Simulation summary

With r2SCAN, we obtain for Y3Au2Al3 in P-62m a colour CIELAB (L*) of 81, a colour CIELAB (a*) of 1, a colour CIELAB (b*) of 10 and a colour CIELAB (C*) of 10.
Calculations on LiCuMgF6 in P42nm with r²SCAN shifted to the HSE06 gap yield a refractive index at long wavelengths of 1.59, an electronic permittivity of 2.52, a refractive index at 589 nm of 1.63, a birefringence at long wavelengths of 0.045, a birefringence at 589 nm of 0.049 and a Abbe number of 19.
Calculations on Fr2AgCmF6 in Fm-3m, #225 with r2SCAN yield a volume of 21 Å³/atom.
With r2SCAN, we obtain for AuZr3C2 in P63/mmc, #194 a states at Fermi level with spin-orbit coupling of 0.58 per eV per atom.
Calculations on UO(AsO4) in C2/c with r²SCAN+U yield a volume of 16 Å³/atom.
Calculations on InRh4Mg5 in P4/mmm, #123 with r2SCAN yield an absorption of a small sphere in water (400 to 700 nm) of 21 μm²/μm³ and an absorption of a small sphere in water (700 to 1350 nm) of 4.4 μm²/μm³.
With r2SCAN, we obtain for Hf2S (dihafnium sulfide) in P63/mmc, #194 a bulk modulus of 140 GPa.
Calculations on Cu3V4Sc2C3 in C2/c, #15 with r2SCAN yield an electrons per atom (filled shells, C 2p) of 3.3 and a band centre from the Fermi level (filled shells, C 2p) of -3.97 eV.